First-principles data

compound & symmetry & theory & result \\
\hline
hexagonal ZnTe & P6_3mc & r2SCAN+rVV10 and r2SCAN & max. longitudinal piezo coefficient e 0.06 C/m²; highest longitudinal piezoelectric charge constant d 0.9 pC/N; maximum shear piezoelectric charge constant 1.1 pC/N; hydrostatic piezoelectric strain coefficient (magnitude) 0.1 pC/N; max. longitudinal piezo voltage constant g 9.4 mV m/N; largest squared thickness coupling factor 0.0 % \\
tetragonal BeZnSe2 & I-42d & DFT (r2SCAN) & max. longitudinal piezo coefficient e 0.11 C/m²; highest longitudinal piezoelectric charge constant d 1.0 pC/N; maximum shear piezoelectric charge constant 2.1 pC/N; hydrostatic piezoelectric strain coefficient (magnitude) 0.0 pC/N; max. longitudinal piezo voltage constant g 12.7 mV m/N; largest squared thickness coupling factor 0.1 % \\
orthorhombic AlBiO3 & Pmc2_1 & DFT (r2SCAN) & max. longitudinal piezo coefficient e 4.50 C/m²; highest longitudinal piezoelectric charge constant d 36.4 pC/N; maximum shear piezoelectric charge constant 60.2 pC/N; hydrostatic piezoelectric strain coefficient (magnitude) 32.4 pC/N; max. longitudinal piezo voltage constant g 139 mV m/N; largest squared thickness coupling factor 33.6 % \\
monoclinic V3NiO8 & C2 & r2SCAN+U and HSE06 & max. longitudinal piezo coefficient e 0.16 C/m²; largest squared thickness coupling factor 3.1 %; maximum thickness-shear electromechanical coupling coefficient k² 5.3 % \\
InP & - & r2SCAN+rVV10 and r2SCAN & max. longitudinal piezo coefficient e 0.04 C/m²; highest longitudinal piezoelectric charge constant d 0.5 pC/N; maximum shear piezoelectric charge constant 0.8 pC/N; hydrostatic piezoelectric strain coefficient (magnitude) 0.0 pC/N; max. longitudinal piezo voltage constant g 4.3 mV m/N; largest squared thickness coupling factor 0.0 % \\
3R-ZrCl2 & R3m & r2SCAN+rVV10 and r2SCAN & max. longitudinal piezo coefficient e 0.04 C/m²; highest longitudinal piezoelectric charge constant d 0.5 pC/N; maximum shear piezoelectric charge constant 0.9 pC/N; hydrostatic piezoelectric strain coefficient (magnitude) 0.5 pC/N; max. longitudinal piezo voltage constant g 13.3 mV m/N; largest squared thickness coupling factor 0.0 % \\
CsAlF4 & P-62m & DFT (r2SCAN) & max. longitudinal piezo coefficient e 0.06 C/m²; highest longitudinal piezoelectric charge constant d 1.5 pC/N; maximum shear piezoelectric charge constant 2.9 pC/N; hydrostatic piezoelectric strain coefficient (magnitude) 0.0 pC/N; max. longitudinal piezo voltage constant g 29.1 mV m/N; largest squared thickness coupling factor 0.1 % \\
monoclinic In2Li2GeSe6 & Cc & r2SCAN+rVV10 and r2SCAN & max. longitudinal piezo coefficient e 0.28 C/m²; highest longitudinal piezoelectric charge constant d 8.7 pC/N; maximum shear piezoelectric charge constant 14.1 pC/N; hydrostatic piezoelectric strain coefficient (magnitude) 2.8 pC/N; max. longitudinal piezo voltage constant g 93.7 mV m/N; largest squared thickness coupling factor 1.8 % \\
orthorhombic TaAg3Te2Se2 & Cmm2 & r2SCAN+rVV10 and r2SCAN & max. longitudinal piezo coefficient e 0.11 C/m²; highest longitudinal piezoelectric charge constant d 6.4 pC/N; maximum shear piezoelectric charge constant 14.2 pC/N; hydrostatic piezoelectric strain coefficient (magnitude) 1.2 pC/N; max. longitudinal piezo voltage constant g 112 mV m/N; largest squared thickness coupling factor 0.6 % \\
monoclinic V2BaF12 & C2 & r2SCAN+rVV10 and r2SCAN & max. longitudinal piezo coefficient e 0.03 C/m²; hydrostatic piezoelectric strain coefficient (magnitude) 0.5 pC/N; largest squared thickness coupling factor 0.1 %; largest effective e31 of a substrate-clamped film 0.11 C/m²; maximum piezoelectric energy-harvesting figure of merit (FOM) 0.27 GPa \\
Cu3NbSe3S & R3m & DFT (r2SCAN) & max. longitudinal piezo coefficient e 0.16 C/m²; highest longitudinal piezoelectric charge constant d 3.8 pC/N; maximum shear piezoelectric charge constant 5.8 pC/N; hydrostatic piezoelectric strain coefficient (magnitude) 0.6 pC/N; max. longitudinal piezo voltage constant g 60.7 mV m/N; largest squared thickness coupling factor 0.7 % \\
monoclinic V4SnO12 & C2 & DFT (r2SCAN) & max. longitudinal piezo coefficient e 0.36 C/m²; highest longitudinal piezoelectric charge constant d 11.3 pC/N; maximum shear piezoelectric charge constant 15.4 pC/N; hydrostatic piezoelectric strain coefficient (magnitude) 3.8 pC/N; max. longitudinal piezo voltage constant g 157 mV m/N; largest squared thickness coupling factor 3.0 % \\